According to r²SCAN ΔSCF on r²SCAN+rVV10 geometries, a surface Al atom (bonded to F and 3 N; 1.7 Å below the adsorbate-free surface's top heavy atom) beside intact adsorbed AlMe2Cl on (0001)-oriented AlN with three-quarters of a monolayer of fluorine atoms, referenced to the topmost aluminum layer (surface coverage 1.00 nm⁻²) (remark: its lab check passed, but had no case like this; the slab has an unscreened polarization field; at best metastable, as a reacted form is lower; a bond of the surface opens) has a final-state (screening) part of the Al 2p3/2 shift (relative to the substrate's own line) of 0.41 eV.
According to PBEsol+SOC + Landauer transport, interstitial C at the asymmetric 52.2° grain boundary (3 -4 0)/(2 -11 10) (Σ75) in fcc Ir (site ranked 2 of 160 from the most stable by a learned potential, 0.9 solute atoms per nm²) (remark: the same calculation in r2SCAN missed its lab check on pure metals' clean boundaries) has a specific resistance added to the clean boundary's of 0.017 fΩ m², a specific resistance of 0.629 fΩ m², a mean electron reflection probability (incident from the (3 -4 0) grain) of 55.2 %, a mean electron reflection probability (incident from the (2 -11 10) grain) of 54.6 % and a Landauer conductance per area of 0.8726 ×10¹⁵ S/m².
According to r²SCAN, a Ni atom occupying a Si lattice site (NiSi) in 4H-silicon carbide (4H, Si(h) site, charge state -2, 2 unpaired electrons) has an on-site force constant of Ni (softest direction) of 12.3 eV/Å², an on-site force constant of Ni (intermediate direction) of 12.9 eV/Å² and an on-site force constant of Ni (stiffest direction) of 12.9 eV/Å².
According to TASK, aluminum on the hafnium site near the interface of a-HfO2 on a-InGaZn4O7 (1.0 Å from interface 1 in a-HfO2, coordinated by 5 O) (remark: one site in one model; the glass itself may hold the carrier; involves a charge at which the stack's own anions bond to each other; not converged with the cell's size; the same calculation in HSE06 missed its lab check) has a transition level above valence band of amorphous InGaZn4O7 (+1/-1) of 0.26 eV.
According to r²SCAN, Si at a Ru site of the [-111] Σ7 (321) symmetric tilt grain boundary in RuAl with the CsCl structure (one solute per 1.00 nm² of boundary area) (remark: not checked against measurements) has a segregation energy from a substitutional site in bulk RuAl (negative if bound) (most stable site) of -1.05 eV.
According to HSE, a pair made of a W atom occupying a Hf lattice site and a Sc atom occupying a Hf lattice site (WHf–ScHf) in monoclinic hafnium oxide in P2_1/c (charge -1, spin 1, about C1 symmetry, nucleus: Sc with 7 O at 2.07 to 2.35 Å, part of the defect, 3.25 Å from the atom with the most spin) (remark: transition-metal guests' couplings missed their lab check) has a principal ⁴⁵Sc hyperfine value (smallest in size) of 2.84 MHz, a principal ⁴⁵Sc hyperfine value (middle in size) of 3.18 MHz, a principal ⁴⁵Sc hyperfine value (largest in size) of 4.81 MHz and a core-polarization part of the isotropic ⁴⁵Sc hyperfine coupling of -0.19 MHz.
At the harmonic transition-state theory on rev-vdW-DF2 level, the reaction Ru(acac)2(CO)2* → Ru(CH3C(O)CHC(CH2)O)(acac)(CO)2* + H* on Ru(10-15) precovered with 8.9 H per nm² (1.69 nm² cell, acac: acetylacetonate) (remark: this method missed its lab check on clean surfaces' barriers; may be too fast, as any rise to the separated fragments isn't counted) shows a log10 of the forward rate constant in s⁻¹ (200 °C) of 7.4, a log10 of the forward rate constant in s⁻¹ (300 °C) of 8.2 and a log10 of the forward rate constant in s⁻¹ (400 °C) of 8.7.
At the r²SCAN+rVV10 level, a gain peak (mostly the Si-H stretch of SiH bonded to four Mo) in the infrared difference spectrum (after less before, reacting groups only, field normal to the surface, 20 cm-1 line width) of the step SiH3* → SiH2* + H* (earlier: SiH4 dissociates at its bond to H) on bare Mo(110) surface (1.1 nm² surface cell) (remark: not checked against measurements; the product may have lower forms) shows an infrared intensity gained (per cell, as that of one line of the same height) of 29 km/mol.
According to G0W0@ωB97X-D3(BJ)//ωB97X-D3(BJ), gaseous CoCp(vtms) (name: (cyclopentadienyl)(vinyltrimethylsilane)cobalt) (remark: not checked against measurements) has a binding energy of occupied level 31 (counted from the highest, with levels of like energy grouped) of 16.0 eV, a binding energy of occupied level 32 (counted from the highest, with levels of like energy grouped) of 17.2 eV, a binding energy of occupied level 33 (counted from the highest, with levels of like energy grouped) of 17.7 eV, a binding energy of occupied level 34 (counted from the highest, with levels of like energy grouped) of 18.9 eV, a binding energy of occupied level 35 (counted from the highest, with levels of like energy grouped) of 21.9 eV and a binding energy of occupied level 36 (counted from the highest, with levels of like energy grouped) of 22.2 eV.
According to r²SCAN-D4//ωB97X-D3(BJ), the gas-phase ligand exchange Zr(N(CH3)2)4 + Al(CH3)3 → Zr(N(CH3)2)3(CH3) + Al(N(CH3)2)(CH3)2 (remark: not checked against measurements) has a reaction enthalpy at 298 K of 5.2 kJ/mol.
According to r²SCAN on r²SCAN+rVV10 geometries, a C atom (in C8H24N4Ta; bonded to 3 H and N; one of 8 alike) of the adsorbed product of the step O-H* + Ta(NMe2)5 → O-Ta(NMe2)4* + HNMe2 on amorphous Ta2O5 with 4.7 OH groups/nm² (surface coverage 0.79 nm⁻²) (remark: one small patch, and a learned potential made the glass; the surface is metastable, as it has a lower form; the product may have lower forms) has a Bader charge of C (ground state) of 0.33 e, a Bader charge of C (with the core hole, counting its charge) of -0.76 e, an adsorbate's gain of Bader electrons with the core hole (which overstates the charge transfer) of 0.10 and a range of the initial-state C 1s shifts over the like atoms (highest less lowest) of 0.65 eV.
At the r²SCAN+rVV10 level, a slab model of the antipolar orthorhombic Pbca Hf0.5Zr0.5O2 (001) surface (free-standing, 6 cation layers) (indices on a 10.0×5.2×5.1 Å cell, alternating Hf and Zr planes, no adsorbates, 2 Gd substituting Hf plus 1 O vacancy per 53 Å² supercell, dopants in the mid-film layers) (remark: not checked against measurements; the doped film is only metastable; includes a rearrangement of a face) shows a solution energy (taking up bixbyite Gd2O3 and giving off monoclinic HfO2) of 0.324 eV per Gd and a magnitude of the change on doping in the vacuum-level step of 0.50 eV.
According to G0W0@ωB97X-D3(BJ)//ωB97X-D3(BJ), gaseous MoClBr3 (name: tribromochloromolybdenum) (remark: not checked against measurements) has a binding energy of occupied level 7 (counted from the highest, with levels of like energy grouped) of 12.6 eV, a binding energy of occupied level 8 (counted from the highest, with levels of like energy grouped) of 13.0 eV, a binding energy of occupied level 9 (counted from the highest, with levels of like energy grouped) of 13.0 eV, a binding energy of occupied level 10 (counted from the highest, with levels of like energy grouped) of 13.4 eV, a binding energy of occupied level 11 (counted from the highest, with levels of like energy grouped) of 13.8 eV and a binding energy of occupied level 12 (counted from the highest, with levels of like energy grouped) of 24.4 eV.
At the BEEF-vdW on rev-vdW-DF2 geometries level, an ordered monolayer of the carboxylic acid C12H24O2 (R-COOH → RCOO* + ½ H2, R = undecyl) on pristine Pt(111) (Γ = 5 molecules nm⁻², 1/cell) (remark: this kind of calculation missed its lab check; such changes were mostly too negative) shows a change in work function on coating of -1.93 eV.
At the r²SCAN+rVV10//rev-vdW-DF2 level, the reaction AlH(iPr-amd)* → Al(iPr-amd)* + H* on Al/Cu-terminated η2-CuAl(001) (axes b < c < a) (iPr-amd: N,N'-diisopropylacetamidinate) (remark: this method puts whole depositions too far uphill) shows a reaction energy (each species adsorbed separately) of 0.84 eV.
According to r²SCAN, hydrogen interfacial diffusion at the coincidence-lattice interface of Mo(110) against N-terminated TiN(111) (14:13 heterointerface supercell, azimuthal angle 0.8°, misfit strain of 0.2% and -2.7% accommodated in TiN) (remark: this method missed its lab check; an idealized interface) has an energy of the substitutional H above the most stable state of H there of 1.09 eV and an energy of the interstitial H above the most stable state of H there of 0.00 eV.
At the RPBE on r²SCAN geometries level, Au migration by the interstitial mechanism in Ti3SiC2 in P63/mmc (remark: not checked against measurements) shows a migration barrier (within the (001) plane) of 0.09 eV, a upper bound on the migration barrier (in all three dimensions) of 9.60 eV and a solution energy at the highest saddle (against bulk Au) of 1.50 eV.
At the transition-state theory with Eckart tunneling on ωB97M-V//ωB97X-D3(BJ) level, the gas-phase abstraction WH2Cp2 + CF3 → WHCp2 + CHF3 (remark: not checked against measurements; overstated, as the saddle lies below the reactants; strong spin-orbit coupling is left out) shows a log10 of the rate constant in cm³ molecule⁻¹ s⁻¹ (100 °C, high-pressure limit) of -12.7, a log10 of the rate constant in cm³ molecule⁻¹ s⁻¹ (200 °C, high-pressure limit) of -13.1, a log10 of the rate constant in cm³ molecule⁻¹ s⁻¹ (300 °C, high-pressure limit) of -13.3 and a log10 of the rate constant in cm³ molecule⁻¹ s⁻¹ (400 °C, high-pressure limit) of -13.5.
According to transition-state theory on RPBE with r²SCAN+rVV10's prefactor, a single Au adatom on the Al(110) surface (remark: the same calculation in r2SCAN+rVV10 missed its lab check on barriers) has a rate per path of hopping in the second easiest direction (25 °C) of 0.36 s⁻¹, a rate per path of hopping in the second easiest direction (100 °C) of 140 s⁻¹, a rate per path of hopping in the second easiest direction (250 °C) of 120000 s⁻¹ and a rate per path of hopping in the second easiest direction (400 °C) of 5.2e+06 s⁻¹.
At the DD-r²SCAN level, Sn on Si's site next to Zn on Si's site in diamond cubic Si in Fd-3m (in its lowest form at each charge) shows a lowest principal value of the elastic dipole (positive if it expands the crystal) (charge -1, Fermi level at the valence band top) of 1.9 eV, a middle principal value of the elastic dipole (positive if it expands the crystal) (charge -1, Fermi level at the valence band top) of 10.6 eV and a highest principal value of the elastic dipole (positive if it expands the crystal) (charge -1, Fermi level at the valence band top) of 10.6 eV.
According to TASK, interstitial O near the interface of Al2O3 on cation-terminated In0.5Ga0.5As(001) (3.0 Å into the In0.5Ga0.5As from interface 2, the lower cation-terminated (001) face of In0.5Ga0.5As against Al2O3, bonded to 1 As + 1 Ga at charge 0, bonded to 2 Al + 1 Ga at charge -2) (remark: one site in one model; shallow levels aren't counted; its depth differs with its charge) has a stable charge with the Fermi level at the VBM of In0.5Ga0.5As of 0.00 e and a stable charge with the Fermi level at the CBM of In0.5Ga0.5As of -2 e.
According to PBEsol on r²SCAN+rVV10 geometries, the W/o-ZrO2/W stack in short circuit ((001)-oriented Pca2_1 film, (110)-oriented metal) (8 cation planes thick, bcc W strained to fit the film, abrupt single-domain model, polarization counted from cubic fluorite, with 1/2 O added and 1/2 H added for each outermost cation at its top interface, polarized away from the top interface) (remark: not checked against measurements; includes any change in the interface's reconstruction) has an energy change from the stoichiometric interface (relative to O2 and H2 at 0 K, uncorrected) of -4.41 eV per OH added.
At the rev-vdW-DF2 on r²SCAN+rVV10 geometries level, the reaction As-As + HCl → As-Cl + H-As of one molecule with one As-As bond in amorphous As2Se3 network (d(As–As) = 2.48 Å for a single typical bond, attacked As: 2 Se, 1 As, leaving As: 2 Se, 1 As, at 97/102° to the bond) (remark: the same calculation in r2SCAN+rVV10 missed its lab check on reaction energies; a learned potential made the glass; the attacked bond doesn't fully break) shows a reaction energy (from the free gas and the empty glass, negative if favourable) of 0.33 eV.
According to r²SCAN, an O atom (bonded to 3 In and 1 Zn; 2.94 Å from the defect) at an O vacancy holding one H (charge -1; as H on metal; the missing O was bonded to 1 In, 1 Ga and 2 Zn; nearest metals Zn at 1.6 Å, Ga at 1.7 Å, Zn at 2.0 Å, In at 2.6 Å and Zn at 3.2 Å) in amorphous 4:2:3 indium-gallium-zinc oxide (remark: not checked against measurements; a learned potential made the glass; it may ionize in a larger cell; metals trap two of the electrons, and in HSE06 such forms are almost never as stable as charge +1; without the cell's charged background, about 0.2 eV higher per unit of positive charge; with the core hole its sign may differ) has an initial-state O 1s binding-energy shift (relative to its element's mean in the defect-free film) of -0.22 eV and an initial-state O 1s binding-energy shift (relative to the same atom without the defect) of -0.13 eV.